Simulation summary

Q: What does r2SCAN+rVV10 give for a neutral Ti monovacancy (8-fold site) in Mo2 Ni1 Ti3 [P4/mmm, no. 123] (24-atom cell, from the pure elements)?
A: The E_f is 4.05 eV.

Task: estimate the MACE-MPA-0 (machine-learned potential) result for a Mn substitutional on Si (site 3 of 3) in β′-Mg9Si5 (1 in 10).
Answer: substitution energy E_sub 1.38 eV

Q: What does GAM give for Al4 As4 Ga1 In1 Sb2 [Cm, no. 8]?
A: The calculated E_gap is 0.23 eV.

Task: estimate the AM05 result for Ag4 Au1 Sn1(110) [Amm2, no. 38] (7.7 Å film) (remark: doubtful: the cells may differ in a second way, such as a distortion that only some of them made, so their differences needn't come from the stated change).
Answer: average DOS within approximately ±0.2 eV of the Fermi level 0.335 states/eV per atom

Q: What does PET-OMat-S (machine-learned potential) give for Co1 Cu1 Ir1 Rh1(11-20) [P3m1, no. 156] (6.6 Å film)?
A: The E_surf is 2.29 J m⁻².

Q: What does DFT-r2SCAN give for Au1 Ba1 Pb6 [P4/mmm, no. 123]?
A: The volume is 33.6 Å³/atom.

Task: estimate the DFT-r2SCAN result for Y2AlGaO6 [P21/c].
Answer: average electron effective mass 0.51 m_e

Task: estimate the HISS result for a Cd substitutional on Al in Al2 La1 Y1 [P4/mmm, no. 123] (1 in 16).
Answer: average DOS within approximately ±0.4 eV of the Fermi level 0.354 states/eV per atom

Q: What does DFT-PBEsol give for a neutral Au vacancy in PtAu [P4/nmm] (36-atom cell, Au-rich)?
A: The E_f is 0.89 eV.

Task: estimate the DFT-r2SCAN result for a Bi substitutional on Se (next to 1 Ta and 2 W) in Nb1 Se8 Ta2 W1 [Pmm2, no. 25] (1 in 16) (remark: doubtful: it includes the strain energy of another functional's geometry).
Answer: substitution energy E_sub 2.23 eV

Q: What does DFT-HSE06 give for a neutral Au monovacancy in Au1 In1 Ni2 Sb1 [P3m1, no. 156] (45-atom cell)?
A: The average DOS within approximately ±0.4 eV of the Fermi level is 0.337 states/eV per atom.

Task: estimate the DFT-HSE06 result for Ag2 As1 Na1 O4(100) [I-42m, no. 121] (7.4 Å film).
Answer: ionisation energy 6.73 eV

Task: estimate the DFT-PBEsol result for Hg1 S2 Zr1(11-20) [R-3m, no. 166] (3.6 Å film).
Answer: ionisation energy 4.92 eV

Task: estimate the DFT-HSE06 result for a neutral As monovacancy in As1 Ge1 Ru2 Sr1 [I4mm, no. 107] (25-atom cell).
Answer: average DOS within approximately ±0.4 eV of the Fermi level 0.343 states/eV per atom

Task: estimate the DFT-PBEsol result for a Zn substitutional on Cu (site 2 of 4) in Cu4 Pd1 [P42/m, no. 84] (1 in 32).
Answer: substitution energy E_sub -0.65 eV

Q: What does DFT-PBEsol give for the (100) surface of ScHfIr2 [I4/mmm] (4.4 Å film)?
A: The average DOS within approximately ±0.2 eV of the Fermi level is 0.628 states/eV per atom.

Task: estimate the DFT-PBEsol result for the (100) surface of Mn2GaGe [I4mm] (6.8 Å film) (remark: doubtful).
Answer: mean nearest-neighbor separation 2.404 Å, z_max − z_min of the slab's atomic positions 5.613 Å and smallest interatomic separation 2.313 Å

Task: estimate the DFT-HSE06 result for a Ti substitutional on Zr in Al5 Ni2 Zr1 [I4/mmm, no. 139] (1 in 5).
Answer: substitution energy E_sub 0.62 eV

Task: estimate the DFT-HSE06 result for a neutral native Ge interstitial in ordered Sn0.4Ge0.6 [I41, no. 80] (30-atom cell, Sn-rich) (remark: doubtful: it includes the strain energy of another functional's geometry).
Answer: E_f 3.13 eV

Q: What does rMS-RPBEl give for a Cr substitutional on Rh in L12 TaRh3 (1 in 24) (remark: doubtful)?
A: The total magnetization of the cell is 2.514 μ_B.

Q: What does r2SCAN+D3(BJ) give for F6 Li2 Sn1 [P321, no. 150]?
A: The enthalpy of formation is -2.99 eV/atom.

Task: estimate the r2SCAN+D3(BJ)-ATM result for Al1 Cl1 Hg1 S1(11-20) [P3m1, no. 156] (9.1 Å film).
Answer: calculated minimum direct energy gap 1.969 eV

Q: What does HISS give for Ag1 Cu1 La2(110) [P4/mmm, no. 123] (5.2 Å film)?
A: The E_vac − EF is 2.75 eV.

Task: estimate the WC result for ordered ZnSe0.5Te0.5 [I-42d, no. 122].
Answer: average electron effective mass 0.08 m_e

Q: What does SCAN give for B18 Pb1 Ru17 [R3m, no. 160]?
A: The average DOS within approximately ±0.4 eV of the Fermi level is 0.300 states/eV per atom.

Q: What does BEEF-vdW give for a neutral O vacancy (site 4 of 10) in Li6CuB4O10 [P1] (42-atom cell)?
A: The total magnetization of the cell is 0.000 μ_B and the max. atomic spin moment ms is 0.000 μ_B.

Task: estimate the MACE-MPA-0 (machine-learned potential) result for a neutral Cu interstitial in Sr2MgS3 [P-3m1] (24-atom cell, from the pure elements).
Answer: E_f 2.18 eV

Q: What does PBEsol+SOC give for Mn1 Mo1 Ta2(110) [P4/mmm, no. 123] (4.4 Å film)?
A: The net magnetic moment μ is 0.56 μB per atom.

Q: What does DFT (LDA) give for a (0001) film of Co2Si3 (about 9 Å thick, with Ge for the outermost Si)?
A: The average DOS within approximately ±0.2 eV of the Fermi level is 0.717 states/eV per atom.

Q: What does DFT-HSE06 give for O substituting for N (site 3 of 4) in CaMg2Al2N4 [Cm] (8.33% O)?
A: The calculated largest spacing between adjacent energy levels near the Fermi level is 2.761 eV and the calculated HOMO-LUMO gap is 0.000 eV.

Q: What does HSE03 give for Br substituting for Te in Zr2BTe [P63/mmc] (12.5% Br)?
A: The average DOS within approximately ±0.4 eV of the Fermi level is 0.373 states/eV per atom.

Q: What does MS-B86bl give for an As substitutional on Se (site 1 of 3) in Rb2 S1 Sb2 Se3 [P1, no. 1] (1 in 12)?
A: The calculated largest spacing between adjacent energy levels near the Fermi level is 1.191 eV and the calculated HOMO-LUMO gap is 0.484 eV.